Simulation summary

DFT-r2SCAN predicts that S_O in Cu₃Ru₄O₁₂ [Im3̄, #204] (substituted fraction x = 1/24) has a lattice constant a of 7.368 Å, an average bond length at the dopant site (3 nearest neighbors) of 2.096 Å and a relative variation of the volume per atom of 2.561 %.
DFT-r2SCAN predicts that SnMgCs₂S₄ [I4̄2m, #121] has a lattice constant a of 8.411 Å, a lattice parameter c of 6.838 Å, a density ρ of 3.687 g/cm^3, a mean nearest-neighbour (NN) spacing of 2.685 Å and an average nearest-neighbor distance around Cs (CN = 10) of 3.588 Å.
DFT-r2SCAN predicts that Ni4CuSe8 [F-43m] has a lattice constant a of 9.983 Å, a density ρ of 6.209 g/cm^3, a mean nearest-neighbour (NN) spacing of 2.363 Å and a minimum distance between any two atoms of 2.357 Å.
DFT-r2SCAN gives 4H-germanium carbide [P6₃mc, #186] a lattice constant a of 3.225 Å and a lattice parameter c of 10.57 Å.
DFT-r2SCAN gives In₅CuS₄Se₄ [P4̄2m, #111] a lattice constant a of 5.717 Å and a lattice parameter c of 11.33 Å.
DFT-r2SCAN gives V₂NAs [P6₃/mmc, #194] a lattice constant a of 3.079 Å, a lattice parameter c of 11.32 Å, a density ρ of 6.815 g/cm^3, a mean nearest-neighbour (NN) spacing of 2.167 Å and a minimum distance between any two atoms of 2.037 Å.
DFT-r2SCAN gives Te substituting for S (site 2 of 2) in Y8C3NS4 [R-3m] (1 in 8) a lattice constant a of 7.435 Å, a lattice parameter c of 19.16 Å, an average bond length at the dopant site (6 nearest neighbors) of 2.937 Å and a relative variation of the volume per atom of 2.413 %.
DFT-r2SCAN predicts that Sb_Si in AlCo₂Si₂ [P3̄m1, #164] (substituted fraction x = 1/18) has a lattice constant a of 3.916 Å, a lattice parameter c of 4.611 Å, an average bond length at the dopant site (11 nearest neighbors) of 2.658 Å and a relative variation of the volume per atom of 1.778 %.
DFT-r2SCAN gives Hg_Al (next to 8 Al and 4 Nb) in ordered TiTa₀.₅Nb₀.₅Al₆ [P4/mmm, #123] (x_Hg = 2.08%) a lattice constant a of 3.838 Å, a lattice parameter c of 17.17 Å, an average bond length at the dopant site (12 nearest neighbors) of 2.875 Å and a relative variation of the volume per atom of 0.807 %.
DFT-r2SCAN gives yttrium tetraboride (YB₄) [P4/mbm, #127] a lattice constant a of 7.103 Å and a lattice parameter c of 4.018 Å. When it is measured, a = 7.098, c = 4.018 Å (UB4 type, 298 K).
DFT-r2SCAN predicts that FeMgF₄ [C2/c, #15] has a lattice constant a of 6.850 Å, a lattice constant b of 10.85 Å and a lattice parameter c of 4.913 Å.
DFT-r2SCAN gives Ge_Sb (site 2 of 4) in ordered In₀.₈Al₀.₂As₀.₂Sb₀.₈ [Imm2, #44] (substituted fraction x = 1/12) a lattice constant a of 4.462 Å, a lattice constant b of 4.506 Å, a lattice parameter c of 31.98 Å, an average bond length at the dopant site (4 nearest neighbors) of 2.624 Å and a relative variation of the volume per atom of -1.375 %.
DFT-r2SCAN gives I_S (site 2 of 3) in enargite-type copper thiophosphate (x_I = 6.25%) a lattice constant a of 7.258 Å, a lattice constant b of 6.320 Å, a lattice parameter c of 6.197 Å, an average bond length at the dopant site (4 nearest neighbors) of 2.627 Å and a relative variation of the volume per atom of 3.632 %.
DFT-PBEsol predicts that Ti_Y in In₂YKCl₆ [R3, #146] (substituted fraction x = 1/4) has a lattice constant a of 7.590 Å, a lattice parameter c of 18.74 Å, an average bond length at the dopant site (6 nearest neighbors) of 2.418 Å and a relative variation of the volume per atom of -2.817 %.
DFT-r2SCAN gives Cd_Al in Al₂Sr₃Si₂ [C2/m, #12] (substituted fraction x = 1/10) a lattice constant a of 6.430 Å, a lattice constant b of 19.25 Å, a lattice parameter c of 4.231 Å, an average bond length at the dopant site (3 nearest neighbors) of 2.637 Å and a relative variation of the volume per atom of 0.728 %.
r2SCAN+D3(BJ) predicts that Pb_Sn (next to 6 S) in ordered HfSnS₃.₅Se₀.₅ [P3m1, #156] (substituted fraction x = 1/6) has a lattice constant a of 3.672 Å, a lattice parameter c of 23.89 Å, an average bond length at the dopant site (6 nearest neighbors) of 2.654 Å and a relative variation of the volume per atom of 0.541 %.
DFT-r2SCAN gives Mn_Mo in MoTa₂ [P4/nmm, #129] (substituted fraction x = 1/8) a lattice constant a of 3.217 Å, a lattice parameter c of 9.868 Å, an average bond length at the dopant site (14 nearest neighbors) of 2.941 Å and a relative variation of the volume per atom of -1.117 %.
DFT-r2SCAN predicts that Pd₂PtBa₄ [I4̄2d, #122] has a lattice constant a of 9.761 Å and a lattice parameter c of 9.767 Å.
DFT-r2SCAN predicts that MgSc3Pt2 [Pmc21] has a lattice constant a of 4.420 Å, a lattice constant b of 8.147 Å and a lattice parameter c of 6.670 Å.
DFT-r2SCAN gives Hf2TiN [Immm] a lattice constant a of 3.257 Å, a lattice constant b of 4.096 Å, a lattice parameter c of 9.690 Å, a density ρ of 10.76 g/cm^3, a mean nearest-neighbour (NN) spacing of 2.134 Å and an average nearest-neighbor distance around Ti (CN = 2) of 2.048 Å.
DFT-HSE06 gives Se substituting for Br (next to 1 Fe) in Cs3FeBr5 [I4/mcm] (1 in 20) a lattice constant a of 9.847 Å, a lattice parameter c of 15.34 Å, an average distance from the dopant site to its nearest neighbor of 2.234 Å and a relative variation of the volume per atom of -0.071 %.
DFT-HSE06 gives S_Br in a sheet of LaBrI₂ (substituted fraction x = 1/8) a lattice constant a of 4.371 Å, a lattice constant b of 9.942 Å, a thickness d from the bottommost to the topmost atom of 4.188 Å, an average bond length at the dopant site (2 nearest neighbors) of 2.832 Å and a change in the in-plane area per atom of -0.485 %.
DFT-PBEsol predicts that Fe_Mn in MnTa₂Se₄ [P1̄, #2] (substituted fraction x = 1/4) has a lattice constant a of 3.417 Å, a lattice constant b of 6.268 Å, a lattice parameter c of 7.062 Å, an average bond length at the dopant site (6 nearest neighbors) of 2.561 Å and a relative variation of the volume per atom of -0.976 %.
DFT-r2SCAN gives Sc₈As₃Te₄S [R3̄m, #166] a lattice constant a of 7.907 Å and a lattice parameter c of 19.98 Å.